With ωB97X-D3(BJ), we obtain for the reactant complex of the gas-phase reaction MoCl5 + Si(CH3)(OSiH3)3 → Mo(CH3)Cl4 + SiCl(OSiH3)3 (doublet; second reactant: a molecular model of a methyl; surface modeled: a low-k organosilicate) a molybdenum–chlorine distance for the bond that the reaction cleaves of 2.32 angstrom, a Mayer bond index of the Mo-Cl bond that the reaction cleaves of 1.03, a silicon–carbon distance for the bond that the reaction cleaves of 1.84 angstrom, a Mayer bond index of the Si-C bond that the reaction cleaves of 1.27, a Mo-C bond distance (bond that forms during the reaction) of 4.38 angstrom and a MBO of the Mo–C bond that forms in the reaction of 0.00.

Calculations on P_Mo in Mo(100) (site depth 3.0 Å) with RPBE on rescaled rev-vdW-DF2 geometries (remark: the same calculation in rev-vdW-DF2 missed its lab check on pure metals) yield a substitution energy of P for Mo (P referenced to gas-phase PH₃ minus 3/2 H₂, Mo to solid Mo) of 0.14 eV and a seg. energy (ref. like site at depth 4.6 Å, negative favors this site) of -0.52 eV.

With r2SCAN+rVV10//rev-vdW-DF2, we obtain for TaBr2 adsorbed on N-terminated ε-TaN(10-11) (remark: the same calculation in rev-vdW-DF2 missed its lab check) a formation energy w.r.t. Ta(s) + HBr(g) + H₂(g) of -3.93 eV.

Calculations on the reaction SiBr2Cl* → SiBr2* + Cl* on Si-terminated ZrSi2(021) (axes c < a < b) with rev-vdW-DF2 (remark: this method missed its lab check; the saddle has no imaginary mode on a rigid slab; the surface itself rearranges) yield an energy barrier for the surface reaction from the adsorbed initial state of 0.43 eV.

With LAK, we obtain for interstitial N in a stack of orthorhombic Hf0.5Zr0.5O2 between W(001) electrodes with 6.0 more O per nm² (in the electrode's outer plane at interface 1, 7.5×10¹³ per cm²) (remark: one site in one model) a Bader partial charge of N of -1.59 e.

With HISS, we obtain for interstitial Tc in diamond cubic Si [Fd-3m] (net spin 0 μB at charge +1 and 1 μB at charge 0) (remark: such values missed their lab check) a 0 K emission peak width (FWHM) for capture of a CBM electron by the +1 charge state of 0.05 eV and a spectral width of the emission at T = 0 K (h⁺ capture, initial q = 0) of 0.06 eV.

With ωB97X-D3(BJ), we obtain for the gas-phase reaction MoCl5 + B(OH)(OSiH3)2 → Mo(OB(OSiH3)2)Cl4 + HCl (second reactant: a molecular model of boron's hydroxyl; surface modeled: silica) an entropy change of the reaction at 298 K and 1 bar of -37.2 J/(mol K) and a ZPE contribution to the enthalpy of reaction of -11.7 kJ/mol.

With transition-state theory on ωB97M-V//r2SCAN+rVV10, we obtain for the reaction N-H* + RuCpEt(CO)2 → N-RuEt(CO)2* + CpH (RuCpEt(CO)2 = dicarbonyl(cyclopentadienyl)(ethyl)ruthenium) at a full inhibitor layer of acetic acid (bound by AcOH + NH2* → C2H3O2* + NH3; 4.3 per nm²) on amorphous Si3N4 with 4.3 NH2 and 4.3 NH per nm² (1.16 nm² cell, gas at 10 Pa) (remark: not checked against measurements; its edge-sharing tetrahedra may be unusually reactive; one patch of a glass that a learned potential made; the slab has a lower form; with estimated vibrations) a log10 of the rate constant from the adsorbed state in s⁻¹ at 250 °C of -17.5.

Calculations on a Ga atom (bonded to 5 O; 2.76 Å from the defect) at interstitial H (charge -1; as H on metal; nearest metals Ga at 1.6 Å, Ga at 2.0 Å, Ga at 2.8 Å, In at 3.2 Å and In at 3.2 Å) in amorphous InGaO_x (In/Ga = 1/1) with LAK on r2SCAN geometries (remark: such values missed their lab check; a learned potential made the glass; usually not the lowest form at this charge) yield a gallium-71 quadrupolar coupling C_Q of -13.2 MHz.

Calculations on an isolated pair of neutral Ne and Cd atoms (lowest electronic state found, relative to the separate atoms) with scalar-relativistic r2SCAN (remark: not checked against measurements) yield a potential energy of interaction with the atoms 1.1 Å apart of 55.95 eV, a potential energy of interaction with the atoms 1.2 Å apart of 35.74 eV, a potential energy of interaction with the atoms 1.3 Å apart of 22.87 eV, a potential energy of interaction with the atoms 1.4 Å apart of 14.75 eV, a potential energy of interaction with the atoms 1.5 Å apart of 9.626 eV and a potential energy of interaction with the atoms 1.6 Å apart of 6.373 eV.

Calculations on a P4mm PbTiO₃(001) slab between two SrO-terminated SrRuO₃(001) electrodes held at the same potential (17 cation planes thick, ending in TiO2, cubic perovskite SrRuO3 strained to fit the film, abrupt single-domain model, with Sn in place of all the outermost cations at its top interface, at the top electrode) with PBEsol on r2SCAN+rVV10 geometries (remark: the same calculation in r2SCAN+rVV10 missed its lab check; sensitive to spin; a band edge is near the Fermi level in r2SCAN+rVV10, so carriers may spill into the film; carriers spilled into the film in r2SCAN+rVV10, so barriers and fields reflect a pinned band edge, not the interface; includes any change in the interface's bonding) yield an n-type SBH difference between polarization states (away from minus toward the electrode) of 1.16 eV.

Calculations on the transition state of the gas-phase reaction Si(CH3)3(NHSi(CH3)3) + Si(OH)(NH2)3 → Si(CH3)3(OSi(NH2)3) + Si(CH3)3(NH2) (singlet path; second reactant: a molecular model of a silanol on nitride; surface modeled: silicon nitride) with ωB97X-D3(BJ) yield an imaginary frequency magnitude of 253 cm⁻¹ and a sum of Hirshfeld atomic charges Σq over the fragment from reactant 1 of 0.26 e.

Calculations on gallium interstitial migration in wurtzite aluminum nitride (path: the lowest for long-range travel within one plane, charge +1) with DFT-HSE06 (remark: not checked against measurements) yield a migration energy ΔE_m of 0.37 eV.

Calculations on the Ge-Ge bond-breaking step in germanium etching by aqueous F⁻ (cluster model GeH₂(OH)-GeH₃) (associative pathway, 3 additional explicit waters, etchant concentration 1 mol/L) with ωB97M-V/SMD//B3LYP-D4 (remark: this method missed its lab check; the change with temperature is unreliable; ωB97M-V's barriers for Ge and SiGe are far above those from measured etch rates) yield a Gibbs energy of activation at 80 °C taken as the largest increase from the reactants or any preceding minimum of 137.3 kJ/mol and a log₁₀(k_TST/s⁻¹) per bond (80 °C, [etchant] = 1 M) of -7.4.

With r2SCAN+rVV10, we obtain for layered hexagonal GaN with buckling suppressed by constraint (epitaxially strained to the (0001) plane of the wurtzite phase at -3% biaxial strain) (remark: not checked against measurements) an a-axis lattice constant of 3.081 angstrom and a lattice constant c of 5.868 angstrom.

With DFT-r2SCAN, we obtain for an O vacancy (charge +1; the missing O was bonded to 2 In and 1 Ga; nearest metals Ga at 1.8 Å, In at 2.1 Å, In at 2.4 Å, In at 2.8 Å and Ga at 3.4 Å) in amorphous In-Ga-Zn-O (In:Ga:Zn = 2:1:1) (remark: not checked against measurements; a learned potential made the glass; this form is never the stable one in HSE06) a standard deviation of the complete electron paramagnetic resonance line shape from hyperfine coupling to indium, gallium and hydrogen nuclei of 199.5 mT, a standard deviation of the full EPR spectrum due to In, Ga and H hyperfine splittings excluding the largest-contributing nucleus of 20.9 mT and a participation ratio P of the spin distribution (~170-atom cell, whole cell = 1) of 0.061.

Calculations on the γ-line for a rigid shift of 1/2[111̄] on the (112) plane of RhAl (rhodium aluminide) [Pm3̄m, no. 221] with DFT-r2SCAN yield a magnitude of the slip vector of 2.580 angstrom.

Calculations on the gas-phase reaction [Zr(OMe)4]2 → 2 Zr(OMe)4 with a collision-limit estimate on ωB97M(2)//PBE0-D3(BJ) (remark: not checked against measurements) yield a log10 of an upper bound on the high-pressure rate constant in s⁻¹ at 200 °C of 2.5, a log10 of an upper bound on the high-pressure rate constant in s⁻¹ at 300 °C of 5.1 and a log10 of an upper bound on the high-pressure rate constant in s⁻¹ at 400 °C of 6.9.

With r2SCAN with HSE06 band edges, we obtain for substitutional iridium on the yttrium site in cubic yttria [Ia3̄, no. 206] (substitutional 8a site bonded to 6 O, mean bond length at the site 2.28 Å, chemical-potential limit that minimises the formation energy, μ_Ir − μ_Ir(elemental) = 0 eV, μ_Y − μ_Y(elemental) = -7.44 eV) (remark: not checked against measurements) a ΔH_f (E_F = E_VBM + E_g/2) of 1.64 eV.

With harmonic transition-state theory on rev-vdW-DF2, we obtain for the reaction Al(N(CH3)2)3* + Ti(N(CH3)2)2Cl2* → Al(N(CH3)2)3Cl* + Ti(N(CH3)2)2Cl* on Al-terminated γ-TiAl(110) (remark: this method missed its lab check on barriers) a log10 of the forward rate constant in s⁻¹ at 200 °C, per site at unit coverages of -3.7, a log10 of the forward rate constant in s⁻¹ at 300 °C, per site at unit coverages of -0.7, a log10 of the forward rate constant in s⁻¹ at 400 °C, per site at unit coverages of 1.4 and a 300 °C reverse rate constant per site at unit coverages, log10(k/s⁻¹) of 0.1.

With transition-state theory on HSE06-D3(BJ)//r2SCAN+rVV10, we obtain for the reaction Mo(NMe2)3* + H2 → MoH(NMe2)2* + HNMe2 on surface product of Mo(NMe2)4 + O-H* → O-Mo(NMe2)3* + NHMe2 on a-SiO₂ with 4.1 OH sites per square nanometer (1.45 nm² slab cell, gas phase at 10 Pa) (remark: not checked against measurements; a structure isn't fully relaxed; one patch of a glass that a learned potential made; the adsorbed molecule has a nearly broken bond; the slab has a lower form) a log10 of the site-normalized net reaction rate in s⁻¹ at 150 °C, with competing channels neglected of -8.6, a log10 of the site-normalized net reaction rate in s⁻¹ at 250 °C, with competing channels neglected of -6.4, a log10 of the site-normalized net reaction rate in s⁻¹ at 350 °C, with competing channels neglected of -4.9 and a log10 of the site-normalized net reaction rate in s⁻¹ at 450 °C, with competing channels neglected of -3.9.

Calculations on surface-bound SiHCH₂CHCH₂ on IrSi (011) in the b < a < c axis setting, Si-terminated with r2SCAN+rVV10//rev-vdW-DF2 (remark: the same calculation in rev-vdW-DF2 missed its lab check) yield a formation energy relative to CH₄(g), SiH₄(g) and H₂(g) of 0.68 eV.

With DFT-r2SCAN, we obtain for an extra La atom in fluorosilicate glass (SiOF) with 7% F (charge +1, mean over cells' lowest sites) (remark: the glass is a bond-switching model) a Bader charge of La of 2.25 e and a M_tot of 0 Bohr magnetons.

Calculations on an O atom (bonded to 3 Ga; 3.86 Å from the defect) at an O vacancy (charge +2; the missing O was bonded to 3 Ga; nearest metals Ga at 2.1 Å, Ga at 2.1 Å, Ga at 2.3 Å, Ga at 2.7 Å and Ga at 3.1 Å) in Ga₂O₃ with an amorphous structure with LAK on r2SCAN geometries (remark: such values missed their lab check; a learned potential made the glass) yield a ¹⁷O quadrupolar coupling constant C_Q of 6.65 MHz.

Calculations on the band of the Si-H stretch of SiH bonded to two Cl and Si (one mode per cell) at the reacting site after the step SiH2Cl2(g) → SiHCl2* + H* (at the two atoms of one dimer (bare Si and bare Si)) on clean Si0.75Ge0.25(001)-2×1 (2.4 nm² cell) with r2SCAN+rVV10 (remark: not checked against measurements; this method's intensities are noisy on Si and Ge, and weak ones by twofold or more; the product may have lower forms) yield an infrared intensity per cell for polarization perpendicular to the surface of 0.7 km/mol.

Calculations on an O atom (bonded to C, and to Zn of the surface) of intact adsorbed Mo(CO)6 on InGaZnO₄ (amorphous, bare surface) (at a coverage of 0.86/nm²) with PBEsol ΔSCF on r2SCAN+rVV10 geometries (remark: its lab check passed, but had no case like this; one small patch, and a learned potential made the glass) yield an O 1s core ionization energy (relative to the vacuum level of the surface with no adsorbate, calibrated using one experimental peak) of 539.61 eV and an O 1s BE shift from the substrate signal of 3.52 eV.

With LDA on rescaled PBEsol geometries, we obtain for the ledge along [001] on the (110)-oriented surface of Cu (copper) [Fm3̄m, no. 225] (vicinal model: unreconstructed (320), single-height steps, terrace width = 6.3 Å) (remark: the same calculation in r2SCAN+rVV10 missed its lab check) a step formation energy E_step per unit cell along the step of 174 meV and a ledge energy per unit length of 49.2 meV/Å.

Calculations on gas-phase SnCl₃Br fragmenting into SnCl₃ and atomic bromine with CCSD(T)//ωB97X-D3(BJ) (remark: not checked against measurements) yield a BDE(0 K) of 3.05 eV.

With HISS, we obtain for the dangling bond of a carbon antisite (top-layer silicon site, bonded to three carbon atoms) near the polar-face 4H-SiC–SiO₂ interface of model 4 (0.9 Å into the 4H-SiC from interface 1, the Si face, (0001), of 4H-SiC against SiO2, total charge 0, reaction: C-H + HF → C-F + H2) (remark: one path at one site in one model; an end point may not be fully relaxed; more than one step, with one saddle converged; a lower spin state wasn't relaxed; not checked against measurements) a forward reaction barrier of 4.23 eV and a barrier height for the reverse reaction of 3.13 eV.

Calculations on Ge-substituted Pca2₁ ZrO₂, 6.25% of cation sites ((001)-oriented film at -3% epitaxial strain, biaxial, one Zr₃₀Ge₂O₆₄ special quasirandom structure, uniform switching in which polar layers become spacers and vice versa) with HSE06 on r2SCAN+rVV10 geometries (remark: not checked against measurements) yield a ΔE_sw (switching barrier) of 23.4 meV per formula unit.

Calculations on the entrance-channel complex of the gas-phase WF₆ + Si(NH₂)₄ → W(NH₂)F₅ + SiF(NH₂)₃ reaction (singlet; second reactant: a molecular model of an amino group; surface modeled: silicon nitride) with ωB97X-D3(BJ) yield a Si-F bond distance (bond that forms during the reaction) of 2.87 angstrom and a MBO of the Si–F bond that forms in the reaction of 0.03.

With binary-encounter-Bethe (BEB) theory on Hartree-Fock orbitals with an ωB97M-V threshold, we obtain for gaseous GaMe2(OPh) (name: dimethyl(phenoxo)gallium) (remark: not checked against measurements) a total electron-impact ionization cross section at the peak of 22.5 Å² and an electron ionization (EI) cross-section peak energy of 76 eV.